DFT results

When isolated iridium atom on a free-standing hexagonal BN monolayer with a quadruple vacancy, formed by removing one N atom and the three atoms bonded to it (at the relaxed adatom position) is calculated with r²SCAN+rVV10, the Bader charge of Ir is 1.17 e, the Hirshfeld moment of Ir is 1.64 μB, the net spin moment is 1 μB and the shortest Ir-N distance is 1.91 Å.

When a surface Ir atom (bonded to 9 Ir, and to O of the adsorbate; 1.2 Å below the adsorbate-free surface's top heavy atom; one of 2 alike) beside reacted CF3COOH (split into C2F3O2 (on Ir) and H (on O)) on (2×2) phase of fcc-site O on Ir(111) at 1/4 ML coverage (surface concentration Γ = 0.98 nm⁻²) is calculated with r²SCAN on r²SCAN+rVV10 geometries (remark: other products may be lower), the Bader charge of Ir (ground state) is 0.18 e, the Bader charge of Ir (with the core hole, counting its charge) is 0.01 e and the range of the initial-state Ir 4f7/2 shifts over the like atoms (highest less lowest) is 0.17 eV.

We ran DFT-r2SCAN on an interstitial Ir atom in fluorinated silicate glass (SiOF) containing 7% F (q = 0, average of the lowest-energy sites of the cells) (remark: the glass is a bond-switching model) and found that its Bader charge of Ir is -0.14 e and its net spin moment is 1 μB.

When one iridium atom on free-standing monolayer 1H-MoSe₂ with one molybdenum vacancy (at the relaxed adatom position) is calculated with r²SCAN+rVV10, the Bader charge of Ir is 0.08 e, the Hirshfeld moment of Ir is 0.09 μB, the net spin moment is 3 μB and the shortest Ir-Se distance is 2.28 Å.